TiAu (P4/mmm), (100) surface, ending in half a plane of Au over Ti / r²SCAN / vacuum work function: 4.31 eV
(111) B2 ruthenium monosilicide surface, Ru-terminated, with Si beneath / r²SCAN / vacuum work function: 4.40 eV
(111) Ba$_2$IrPtZn$_6$ surface (#225), BaZn$_3$-terminated, with Ir beneath / r²SCAN / vacuum work function: 2.43 eV
(211) EuFe$_4$P$_{12}$ surface (#204), P-terminated, with P and P beneath / r²SCAN / vacuum work function: 5.16 eV